Crystal & Symmetry & Case & Method & Remark & Result \\
\hline
cubic CdTe & - & tellurium divacancy, in its lowest form at each charge & r²SCAN & not checked against measurements & P$_{min}$ (q = 0), lowest principal value of the elastic dipole tensor P$_{ij}$ (P > 0 for expansion) -12.8 eV; middle principal value of the elastic dipole tensor P$_{ij}$ at q = 0 (positive = expands the crystal) -9.4 eV; maximum eigenvalue of the elastic dipole tensor P$_{ij}$ for q = 0 (positive = expansive) -6.8 eV \\
AlClI* → AlCl* + I* over the clean Al-terminated D023-ZrAl$_{3}$(110) surface & - & - & harmonic transition-state theory on r2SCAN+rVV10//rev-vdW-DF2 & the same calculation in rev-vdW-DF2 missed its lab check on barriers & lg(k$_{fwd}$/s⁻¹) at 200 °C 11.2; lg(k$_{fwd}$/s⁻¹) at 300 °C 11.4; lg(k$_{fwd}$/s⁻¹) at 400 °C 11.6; log10 of the reverse rate constant in s⁻¹ at 300 °C, per site at unit coverages 10.7 \\
α-cristobalite SiO2(101) with 4.9 single silanols per nm² & - & etch step (*NH)SiF(CH3)2 + HF(g) + H2O(g) → *NH2 + H2O(g) + SiF2(CH3)2(g) (HF breaking the last Si-N back bond, with H2O as the proton's relay), 1.63 nm² cell & HSE06-D3(BJ)//r2SCAN+rVV10 with a ωB97M-V cluster correction & not checked against measurements & pre-reaction coadsorption energy of the two molecules (negative values indicate binding) -1.24 eV; E$_{rxn}$ (non-interacting products minus non-interacting reactants) -0.49 eV; final-state energy relative to the separated reactants (products still adsorbed) -1.43 eV; total desorption energy of the two gaseous products 0.95 eV \\
B1 MgO & - & N substituting for O, neutral, 1 unpaired electron & HSE06 (partly with r2SCAN force constants) + T-matrix & not checked against measurements; leaves out scattering by the defect's spin or reorientation; the change in the bonds probably reaches beyond the atoms calculated & frequency of the lowest phonon-scattering resonance, sharp or broad, determined from scattering phase shifts 11 THz \\
uncharged 180° domain wall in a CuInP2S6-type monolayer of CuAlP2S6 & - & started between two rows of mobile ions, two walls per 2 cells & GGA-PBEsol & not checked against measurements; the wall may be at a saddle, and functionals differ widely & domain wall energy (negative if stripe domains are favored) -14.39 meV/Å; peak polar displacement between the walls normalised to that of the uniformly polarised layer 1.06 \\
A-type La$_{2}$O$_{3}$ & - & complex formed by Hf substituting for La and a native O interstitial, charge 0, spin 1/2, about Cs symmetry, nucleus: La with 7 O at 2.37 to 2.72 Å, 2.42 Å from the atom with the most spin & PBEsol on HSE06 geometries & this charge is never the stable one & ∫(ρ↑ − ρ↓) dV over the atom's Voronoi cell 0.019 electrons \\
amorphous multicomponent oxide with In, Ga and Zn cations in a mole ratio of 10:1:1 & - & H atom (neighbours In at 1.81 Å (which has 5 O); nearest O at 2.51 and 2.70 Å) at interstitial H (charge -1; as H on metal; nearest metals In at 1.8 Å, In at 2.6 Å, In at 2.9 Å, In at 3.0 Å and In at 3.1 Å) & HSE06 on r2SCAN geometries & such values missed their lab check, which had only other elements; a learned potential made the glass; the structure isn't a minimum in HSE06; usually not the lowest form at this charge & C_Q(²H) 0.049 MHz; asymmetry parameter η of the electric field gradient tensor 0.03 \\
clean GaSb(110) & - & neutral S atom on Sb's site, 1.58 nm² cell & rev-vdW-DF2//r2SCAN+rVV10 & r2SCAN+rVV10 missed its lab check; may include the trapping of the dopant's carrier & total-energy difference E$_{surface}$ layer − E$_{6th}$ layer -0.59 eV; E$_{seg}$(6→2), negative = favourable -0.24 eV; segregation energy from the sixth atomic layer to the third atomic layer, negative if favourable 0.01 eV; segregation energy to the 4th atomic layer from the 6th (negative = energetically favored) -0.09 eV \\
additional Cl atom in a-Ti$_{42}$C$_{17}$N$_{41}$ & - & mean over cells, without zero-point energy & PBEsol on rescaled r2SCAN geometries & not checked against measurements; the glass itself settled at a saddle, which makes this unsure; an unconverged hop may be higher; leaves out a cell with no converged saddle; for H in metallic glasses such barriers are mostly above the measured ones; a learned potential made the glass & E$_{a}$ for permeation from Cl$_{2}$(g) per atom 2.56 eV \\
NbB$_{2}$ & P6/mmm & bound F–vacancy pair, with the vacancy on the Nb site,, F next to 1 B, host B displaced off the lattice sites, including the vacancy's formation, F taken from F2 gas, removed Nb referred to the pure element & RPBE on rescaled r2SCAN geometries & not checked against measurements; the real crystal is probably full of vacancies, unlike this ideal one & solution energy without ZPE correction 1.78 eV; dissolution energy with r2SCAN zero-point correction 1.84 eV \\
adsorbate-free Ta(110) surface & - & ordered monolayer of the phosphonic acid C10H6F17O3P (R-PO(OH)2 → RPO3H* + ½ H2, R = 1H,1H,2H,2H-perfluorodecyl), 3.26 molecules per nm², 1 per cell & BEEF-vdW on rev-vdW-DF2 geometries & this kind of calculation missed its lab check; such changes were mostly too negative & Φ$_{coated}$ − Φ$_{uncoated}$ -2.15 eV \\
InGaZnO4 & P2/m & Al on Zn's site next to a vacancy of In, with its cations ordered, on the In site with 6 O neighbours at a mean 2.19 Å, net spin 1 μB at charge -1 and 0 μB at charge -2 & r²SCAN & such values missed their lab check & effective phonon energy ħΩ in charge state -1, along the -1/-2 configuration coordinate 23 meV; relaxation energy in charge state -2, from the equilibrium geometry of charge state -1 0.57 eV; S (q = -2, from the q = -1 geometry) 13; effective phonon energy ħΩ in charge state -2, along the -1/-2 configuration coordinate 33 meV; full width at half maximum of the emission band at 0 K for electron capture at charge -1 0.42 eV \\
m-ZrO$_{2}$ & - & complex formed by Nb substituting for Zr and Sr substituting for Zr, charge 0, spin 1/2, about C1 symmetry, nucleus: Nb with 7 O at 1.83 to 2.30 Å, part of the defect, 3.92 Å from the atom with the most spin & DD-PBE0 on HSE06 geometries & transition-metal guests' couplings missed their lab check; this charge is never the stable one & ⁹³Nb Fermi contact hyperfine coupling a$_{iso}$ -0.26 MHz; axial part (A∥ − A$_{iso}$)/2 of the niobium-93 hyperfine tensor 0.23 MHz \\
CHCHCCHCHCHC_ads on rhodium (100) & - & - & rev-vdW-DF2 & this method missed its lab check & energy of formation from CH$_{4}$(g) and H$_{2}$(g) 5.71 eV \\
clean (1$\bar{1}$02) face of α-phase Al$_{2}$O$_{3}$ & - & etch step CHF3(g) → CHF2 (on 1 Al and 1 O) + F (on 1 Al) (CHF3 breaking its C-F bond), 1.22 nm² cell & rev-vdW-DF2//r2SCAN+rVV10 & not checked against measurements & E$_{ads}$ of the reactant (negative if bound) -0.62 eV; relative energy of the product (separated reactants = 0) -1.72 eV \\
surface-fluorinated β-Ga$_{2}$O$_{3}$(010), 11.6 F nm⁻² & - & ligand transfer F* + SiCl(CH3)3 → Cl* + SiF(CH3)3, which hands Cl to a top Ga atom (originally bonded to 3 F and 2 O), 1.37 nm² cell & HSE06-D3(BJ)//r2SCAN+rVV10 & r2SCAN+rVV10 missed its lab check on barriers; the surface is metastable, as it has a lower form & intrinsic activation energy (relative to the adsorbed reactant) 0.61 eV; E$_{TS}$ relative to the separated reactants -0.38 eV; E$_{a}$,rev (from the adsorbed products) 1.29 eV \\
wurtzite AlN & P63mc & Mg on Al's site next to Sc on Al's site, charge -1 & r²SCAN & - & atoms-in-molecules (AIM) charge of one aluminum atom 3.7 Å from the defect's center 2.39 e; atoms-in-molecules (AIM) charge of one aluminum atom 4.1 Å from the defect's center 2.40 e; atoms-in-molecules (AIM) charge of one nitrogen atom 4.3 Å from the defect's center -2.41 e; avg. Bader charge (2 Al sites, 4.4 Å from defect center) 2.40 e \\
amorphous multicomponent oxide with In, Ga and Zn cations in a mole ratio of 1:3:2 & - & In atom (neighbours O at 2.09, 2.09, 2.15, 2.20 and 2.24 Å; nearest metal In at 3.26 Å; 4.94 Å from the defect) at an O vacancy holding one H (charge 0; as H on metal; the missing O was bonded to 1 In and 2 Ga; nearest metals Ga at 1.8 Å, Ga at 2.0 Å, In at 2.4 Å, Zn at 3.3 Å and In at 3.6 Å) & HSE06 on r2SCAN geometries & a learned potential made the glass; this form is never the stable one in HSE06 & integrated s spin density within the atom's PAW sphere 0.004 electrons; on-site p spin magnetisation within the PAW radius 0.000 electrons; on-site d spin population (PAW sphere) 0.001 electrons \\
single Ni adatom at a close-packed step on the Au(100) surface & - & - & transition-state theory on r2SCAN+rVV10 & this method missed its lab check on barriers; the prefactor is assumed, and may be tenfold off & push-out rate per path for descending the step at 25 °C 9.5e+06 s⁻¹; push-out rate per path for descending the step at 100 °C 1.3e+08 s⁻¹; push-out rate per path for descending the step at 250 °C 2.6e+09 s⁻¹; push-out rate per path for descending the step at 400 °C 1.4e+10 s⁻¹ \\
bare CoSi2(111), ending in a Si-Co-Si trilayer & - & C atom (bonded to 2 H, N and C) of intact adsorbed HNEtMe, coverage 0.91 per nm² & r2SCAN ΔSCF on r2SCAN+rVV10 geometries & not checked against measurements & core-level C 1s binding-energy shift (relative to C bonded to 2 H, N and C in gaseous HNEtMe, after adding the adsorbate-free surface's work function) 0.00 eV; initial-state part of the C 1s shift (relative to C bonded to 2 H, N and C in gaseous HNEtMe, after adding the adsorbate-free surface's work function) 2.16 eV; final-state (screening) part of the C 1s shift (relative to C bonded to 2 H, N and C in gaseous HNEtMe, after adding the adsorbate-free surface's work function) -2.16 eV \\
amorphous In-Ga-Zn oxide (In:Ga:Zn = 4:1:1) & - & Zn atom (bonded to 5 O at 1.96 to 2.34 Å), defect-free, quenched sample 6 & r²SCAN & such values missed their lab check; a learned potential made the glass & QCC C_Q for Zn-67 -15.5 MHz; asymmetry parameter η of the electric field gradient tensor 0.80 \\
rutile TiO$_{2}$ & P4$_{2}$/mnm & Mo substituting for Ti, charge +1, spin 1/2, about Cs symmetry, nucleus: Mo with 6 O at 1.79 to 2.09 Å, part of the defect and with the most spin & r2SCAN on HSE06 geometries & transition-metal guests' couplings missed their lab check; its structure isn't quite that of the measured centre; the orbital term is left out, and may be large & a$_{iso}$ for molybdenum-95 66.2 MHz; anisotropic ⁹⁵Mo hyperfine constant b (A∥ = a + 2b) 29.1 MHz \\
OH/H-terminated Si(100)-(2×1) (one of each per dimer, all OH on the same side of the dimer row) & - & N atom (in a molecule with no bond to the surface; bonded to C and N; accepting an H bond from O) of intact adsorbed 1,2,4-triazole, coverage 0.85 per nm² & r2SCAN+rVV10 & the surface is metastable, as it has a lower form & bond distance R(N–C) 1.32 Å; bond length d(N-N) 1.35 Å; d(H···A) of the H-bond accepted from O 1.69 Å; z coordinate relative to the highest non-hydrogen atom of the slab without adsorbate 1.4 Å \\
electron ionization of gaseous Cr(C$_{2}$H$_{4}$)(CO)$_{5}$ with neutral loss of Cr(C$_{2}$H$_{4}$)(CO)$_{4}$ to leave CO⁺ and 2 free electrons & - & - & B2GP-PLYP-D3(BJ)//ωB97X-D3(BJ) & not checked against measurements & thermodynamic threshold (T = 0 K) 15.64 eV \\
RuAl & Pm-3m & La migration by the vacancy mechanism, on Al's site, paired with a vacancy of Al, rich limits set by the pure elements or spontaneous vacancies, ignoring other compounds & r²SCAN & this method missed its lab check; a structure wasn't relaxed in its final electronic state; an upper bound; the vacancy wasn't relaxed in its final electronic state; diffusion in real samples may be far faster & activation energy of diffusion with equilibrium vacancies, Ru-rich 5.29 eV; activation energy of diffusion with equilibrium vacancies, Al-rich 6.71 eV \\
Pt & Fm$\bar{3}$m & type-B ledge (close-packed, with a triangular microfacet as its riser) on the (111)-oriented surface, unreconstructed, one layer high & RPBE on rescaled PBEsol geometries & not checked against measurements; fitted to a few narrow terraces & prefactor A of the repulsive energy per unit length A/w² between steps a distance w apart 1704 meV Å \\
Sn impurity at the hcp Ru (11$\bar{2}$4)[1$\bar{1}$00] symmetric tilt GB & - & substituting for Ru, 3.1 solute atoms per nm² & r2SCAN + Landauer transport & this method missed its lab check on pure metals' clean boundaries; may not be converged & change in specific resistance relative to the clean grain boundary 0.017 fΩ m²; resistance-area product 0.760 fΩ m²; mean electron reflectivity 57.2 %; G/A (Landauer) 0.7530 ×10¹⁵ S/m² \\
ordered Hf$_{0.5}$Zr$_{0.5}$O$_{2}$ & Pc & S substituting for O, polar orthorhombic phase, Hf and Zr in alternate (001) planes, charge +3, spin 1/2, on the O site with 2 Hf and 1 Zr at a mean 2.11 Å, about C1 symmetry, nucleus: O with 1 S at 1.64 Å, 2 Hf at 2.22 to 2.31 Å and 1 Zr at 2.53 Å, 1.64 Å from the atom with the most spin & PBEsol on HSE06 geometries & this charge is never the stable one & a$_{iso}$(¹⁷O) -6.22 MHz; electron–nuclear dipolar coupling constant T for ¹⁷O (A∥ = A$_{iso}$ + 2T) -9.54 MHz; eQV_zz/h at the ¹⁷O nucleus -8.91 MHz; ∫(ρ↑ − ρ↓) dV over the atom's Voronoi cell 0.055 electrons \\
HfF$_{4}$(100) & - & ligand transfer F* + Sn(acac)2 → acac* + SnF(acac), which hands acac to a top Hf atom (originally bonded to 6 F), 1.52 nm² cell & r2SCAN+rVV10 & this method missed its lab check on barriers; a lower path may exist; a more strongly bound state lies off this path; no saddle was found & maximum energy climb along the path through desorption, from any state to a later one 0.64 eV \\
GaP (F-43m) with C replacing 1.56% of the P atoms (3.9×10²⁰ cm⁻³) & - & periodic array of neutral dopants, at the undoped r2SCAN lattice, no spin-orbit coupling & r²SCAN & the same calculation in HSE06 missed its lab check & calculated Δ(E$_{C}$ − E$_{V}$) on doping for the host-like band edges 0.000 eV \\
gaseous WO(CH3)4 & - & - & ωB97X-D3(BJ) & - & electric dipole moment 2.10 D \\
aqueous cleavage of the In-O bond of In(OH)2(H2O)-OZn(OH)(H2O)2 (a cluster model of an oxide of In, Ga, Zn or Sn, such as IGZO or ITO) by HF with H3O⁺ & - & 3 further explicit waters, etchant at 1 mol/L, its parts already together, a path on which the metal first binds the new group & PBE0-D3(BJ)/SMD//B3LYP-D4 & this method missed its lab check; includes the metal's uptake of water; the metal may hold too few waters; forms with a further bridge, which can be much lower, were left out & free energy of the pre-reaction complex with respect to the isolated reactants at 25 °C -82.9 kJ/mol; G$_{rel}$ of the intermediate after coordination of a new non-water ligand to the metal and before bond cleavage (25 °C, reference: separated reactants) -95.4 kJ/mol; ΔG(TS2, In–O cleavage + H transfer) vs. separated reactants at 25 °C -56.1 kJ/mol; free energy of the product complex with respect to the isolated reactants at 25 °C -75.3 kJ/mol \\